* PdZrO3 in P-1: r2SCAN formation energy per atom -2.4 eV atom⁻¹
* ScGaN2 in P3m1: r2SCAN modulus of elasticity in shear 94 GPa, elastic modulus 240 GPa
* YMnNiGe2 in P4/nmm: r2SCAN formation energy per atom -0.7 eV atom⁻¹
* GeV3OS4 in P2: r2SCAN+rVV10 maximum local magnetic moment 1.85 Bohr magnetons, saturation magnetisation μ_0M_s 0.00 T, modulus of the electron spin polarization P(E_F) 0.00 %, min(E_non-FM) − E_FM -120 meV per magnetic atom
* TiInC in P3m1: r2SCAN net magnetization 0.0 Bohr magnetons per atom
* ScHfSi in Ima2: r2SCAN calculated E_g 0.0 eV
* FeSc2Al2O6N in P6_3mc: r2SCAN+U net magnetization 0.0 Bohr magnetons per atom
* Ir2VO7 in P2/c: r2SCAN+rVV10 net magnetization 0.0 Bohr magnetons per atom
* ReMn in P-6m2, treated as non-magnetic: r2SCAN formation energy per atom 0.4 eV atom⁻¹
* CdCr2S4 thiospinel: HSE06 calculated E_g (direct) 2.14 eV
* Mn2Ni2H in Cmce: r2SCAN V/N 10 Å³ per atom
* PtMoO5 in P2_1/c: r2SCAN+rVV10 V/N 11 Å³ per atom
* Nb3SbS6 in R3m: r2SCAN+rVV10 D(E_F) 0.29 per eV per atom
* ScMoO4F in C2/c: G0W0 with the Bethe-Salpeter equation (from r2SCAN) calculated G0W0+BSE optical gap 4.68 eV, G0W0-BSE energy of the first direct exciton 4.76 eV, calculated excitonic binding energy entering the optical bandgap 1.97 eV
* Ag5S3 in I4/m, no spin: r2SCAN+rVV10 formation energy per atom 0.0 eV atom⁻¹
* Y2AlGe2 in Immm: r2SCAN calculated E_g 0.0 eV
* Y2TaTe5 in P-1: r2SCAN+rVV10 net magnetization 0.0 Bohr magnetons per atom
* Sn2NbSiS6 in P2_1: r2SCAN+rVV10 formation energy per atom -0.8 eV atom⁻¹
* Zn3SnGe2Sb2Te2 in I-4m2: HSE06 calculated E_g 0.2 eV
* In2B in Immm: r2SCAN V/N 20 Å³ per atom
* Zr2Ti2N3 in C2/m: PBEsol+DMFT at 600 K with a fixed double counting share of the density of states projected onto magnetic ions at the poorer gap edge in dynamical mean-field theory (0 if there is no gap or a wide band sets it) 0.00 %
* BiIr2O7 in P2_1/c: r2SCAN+rVV10 V/N 12 Å³ per atom
* YAu3S3 in R-3: r2SCAN+rVV10 calculated E_g (direct) 1.89 eV
* In2SnO4 in C2/c: r2SCAN+rVV10 formation energy per atom -1.7 eV atom⁻¹